DFT results

Crystal, Space group, System, Functional, Result
SnCuF6, "P-1, No. 2", "(1 0 -1)-oriented surface, half a plane of F termination above 2 F and CuSn", r2SCAN meta-GGA, surface energy 0.34 J/m²
hexagonal MgRbF3, -, "S-on-F substitution, Wyckoff position 12k (0.17, 0.33, 0.58), at the defect's most favourable chemical potential limit", r²SCAN with HSE06 band edges, formation energy ΔEf with the Fermi level at the center of the bandgap 2.98 eV